the cesium strontium chromium oxide CsSrCrO4 (P21/m, monoclinic) was studied in r2SCAN+U, where its per-atom electron population of the occupied Cs(5p) states equals 5.9, its occupied Cs 5p band centre relative to the VBM equals -8.77 eV, its per-atom electron population of the occupied Cr(3d) states equals 4.0, its occupied Cr 3d band centre relative to the VBM equals -5.04 eV, its per-atom electron population of the occupied O(2p) states equals 5.0 and its occupied O 2p band centre relative to the VBM equals -3.97 eV.

the nickel bismuth selenide Ni3Bi2Se2 (C2/m, monoclinic) was studied in r2SCAN, where its per-atom electron population of the occupied Ni(3d) states equals 8.9, its occupied Ni 3d band centre relative to EF equals -2.10 eV, its per-atom electron population of the occupied Bi(6s) states equals 1.9, its occupied Bi 6s band centre relative to EF equals -11.36 eV, its per-atom electron population of the occupied Bi(6p) states equals 3.1 and its occupied Bi 6p band centre relative to EF equals -3.65 eV.

GaAlO3 (R32) was studied in r2SCAN, where its per-atom electron population of the occupied Ga(4s) states equals 0.5, its occupied Ga 4s band centre relative to the VBM equals -5.69 eV, its per-atom electron population of the occupied Ga(4p) states equals 0.7, its occupied Ga 4p band centre relative to the VBM equals -3.63 eV, its per-atom electron population of the occupied Al(3p) states equals 0.6 and its occupied Al 3p band centre relative to the VBM equals -3.49 eV.

the Y-Hg-Pb compound YHgPb2 (P4/mmm, tetragonal) was studied in r2SCAN, where its per-atom electron population of the occupied Pb(6p) states equals 2.7 and its occupied Pb 6p band centre relative to EF equals -2.68 eV.

Within r2SCAN, the Sm-Zn compound SmZn2 (Imma, orthorhombic) is found to have a per-atom electron population of the occupied Sm(5d) states of 2.8, an occupied Sm 5d band centre relative to EF of -1.78 eV, a per-atom electron population of the occupied Zn(3d) states of 9.9 and an occupied Zn 3d band centre relative to EF of -7.20 eV.

Within r2SCAN, Hf6P2S (C2/m, monoclinic) is found to have a per-atom electron population of the occupied Hf(5d) states of 3.2, an occupied Hf 5d band centre relative to EF of -2.32 eV, a per-atom electron population of the occupied P(3p) states of 3.7, an occupied P 3p band centre relative to EF of -4.40 eV, a per-atom electron population of the occupied S(3p) states of 4.3 and an occupied S 3p band centre relative to EF of -6.42 eV.

Within r2SCAN+rVV10, FrGaSeS (P-1, triclinic) is found to have a per-atom electron population of the occupied Ga(4s) states of 1.0, an occupied Ga 4s band centre relative to the VBM of -6.74 eV, a per-atom electron population of the occupied Ga(4p) states of 1.7, a per-atom electron population of the occupied Se(4p) states of 4.7, an occupied Se 4p band centre relative to the VBM of -1.37 eV and a per-atom electron population of the occupied S(3p) states of 4.8.

UNi2Si2 (I4/mmm) was studied in r2SCAN, where its per-atom electron population of the occupied Si(3p) states equals 2.9 and its occupied Si 3p band centre relative to EF equals -3.70 eV.

Within r2SCAN, La4Co2Ag (Cmcm) is found to have a per-atom electron population of the occupied La(5d) states of 2.3, an occupied La 5d band centre relative to EF of -1.71 eV, a per-atom electron population of the occupied La(4f) states of 0.2, an occupied La 4f band centre relative to EF of -1.44 eV, a per-atom electron population of the occupied Co(3d) states of 7.9 and an occupied Co 3d band centre relative to EF of -1.77 eV.

the gadolinium cobalt germanide Gd2Co3Ge5 (C2/c, monoclinic) was studied in r2SCAN, where its per-atom electron population of the occupied Ge(4s) states equals 1.4, its occupied Ge 4s band centre relative to EF equals -9.07 eV, its per-atom electron population of the occupied Ge(4p) states equals 2.8 and its occupied Ge 4p band centre relative to EF equals -3.64 eV.

Tl5SbO5 (Cmc21, orthorhombic) was studied in r2SCAN, where its per-atom electron population of the occupied Sb(5p) states equals 1.1, its occupied Sb 5p band centre relative to the VBM equals -4.66 eV, its per-atom electron population of the occupied O(2p) states equals 5.0 and its occupied O 2p band centre relative to the VBM equals -2.61 eV.

Within r2SCAN, the titanium indium carbide Ti6In2C (Fm-3m, cubic) is found to have a per-atom electron population of the occupied Ti(3d) states of 2.9, an occupied Ti 3d band centre relative to EF of -1.59 eV, a per-atom electron population of the occupied In(5s) states of 1.2, an occupied In 5s band centre relative to EF of -6.41 eV, a per-atom electron population of the occupied In(5p) states of 2.8 and an occupied In 5p band centre relative to EF of -2.40 eV.

Within r2SCAN, the copper niobium oxide Cu3NbO4 (I-42m, tetragonal) is found to have a per-atom electron population of the occupied Cu(3d) states of 9.7, an occupied Cu 3d band centre relative to EF of -1.11 eV, a per-atom electron population of the occupied Nb(4d) states of 2.9, an occupied Nb 4d band centre relative to EF of -5.53 eV, a per-atom electron population of the occupied O(2p) states of 5.0 and an occupied O 2p band centre relative to EF of -5.80 eV.

Within r2SCAN, the barium lanthanum platinum oxide Ba4LaPt3O12 (C2/m, monoclinic) is found to have a per-atom electron population of the occupied Pt(5d) states of 7.5, an occupied Pt 5d band centre relative to EF of -3.95 eV, a per-atom electron population of the occupied O(2p) states of 5.0 and an occupied O 2p band centre relative to EF of -2.89 eV.

Within r2SCAN+U, the bismuth zinc iron oxide Bi6Zn3Fe4O24 (P-1, triclinic) is found to have a per-atom electron population of the occupied Fe(3d) states of 5.6, an occupied Fe 3d band centre relative to the VBM of -5.51 eV, a per-atom electron population of the occupied O(2p) states of 5.0 and an occupied O 2p band centre relative to the VBM of -2.57 eV.

the barium platinum nitride Ba6Pt2N (P21/c, monoclinic) was studied in r2SCAN, where its per-atom electron population of the occupied Ba(5p) states equals 6.0, its occupied Ba 5p band centre relative to EF equals -14.12 eV, its per-atom electron population of the occupied Pt(5d) states equals 9.5, its occupied Pt 5d band centre relative to EF equals -2.76 eV, its per-atom electron population of the occupied N(2p) states equals 4.7 and its occupied N 2p band centre relative to EF equals -1.99 eV.

the Ti-Ta-Nb compound TiTa4Nb (P-3m1, trigonal) was studied in r2SCAN, where its per-atom electron population of the occupied Ti(3d) states equals 2.8, its occupied Ti 3d band centre relative to EF equals -1.28 eV, its per-atom electron population of the occupied Ta(5d) states equals 4.0, its occupied Ta 5d band centre relative to EF equals -1.67 eV, its per-atom electron population of the occupied Nb(4d) states equals 4.4 and its occupied Nb 4d band centre relative to EF equals -1.66 eV.

Within r2SCAN+rVV10, the cesium vanadium arsenide Cs6VAs4 (P63mc, hexagonal) is found to have a per-atom electron population of the occupied As(4p) states of 4.3 and an occupied As 4p band centre relative to EF of -1.20 eV.

Within r2SCAN+rVV10, La4SnBi2Se (P2/m) is found to have a per-atom electron population of the occupied Se(4p) states of 4.6 and an occupied Se 4p band centre relative to EF of -3.71 eV.

Within r2SCAN, the Fe-Ir compound Fe3Ir (Pmmn, orthorhombic) is found to have a per-atom electron population of the occupied Fe(3d) states of 6.6, an occupied Fe 3d band centre relative to EF of -3.03 eV, a per-atom electron population of the occupied Ir(5d) states of 8.1 and an occupied Ir 5d band centre relative to EF of -3.56 eV.

Within r2SCAN+rVV10, the rubidium potassium gold phosphide RbK4AuP2 (P63/mmc, hexagonal) is found to have a per-atom electron population of the occupied P(3p) states of 4.6 and an occupied P 3p band centre relative to the VBM of -1.06 eV.

Ac(SeO4)Cl (C2/m, monoclinic) was studied in r2SCAN, where its per-atom electron population of the occupied Ac(6d) states equals 1.0, its occupied Ac 6d band centre relative to the VBM equals -3.13 eV, its per-atom electron population of the occupied Ac(5f) states equals 0.4, its occupied Ac 5f band centre relative to the VBM equals -2.41 eV, its per-atom electron population of the occupied Se(4p) states equals 1.4 and its occupied Se 4p band centre relative to the VBM equals -6.09 eV.

Within r2SCAN, the Nb-Mo compound Nb3Mo (Fm-3m, cubic) is found to have a per-atom electron population of the occupied Nb(4d) states of 4.2, an occupied Nb 4d band centre relative to EF of -1.79 eV, a per-atom electron population of the occupied Mo(4d) states of 5.2 and an occupied Mo 4d band centre relative to EF of -1.88 eV.

the gold vanadium oxide AuV3O9 (C2/c, monoclinic) was studied in r2SCAN, where its per-atom electron population of the occupied Au(5d) states equals 8.6, its occupied Au 5d band centre relative to the VBM equals -3.24 eV, its per-atom electron population of the occupied V(3d) states equals 2.9, its occupied V 3d band centre relative to the VBM equals -3.34 eV, its per-atom electron population of the occupied O(2p) states equals 4.7 and its occupied O 2p band centre relative to the VBM equals -2.52 eV.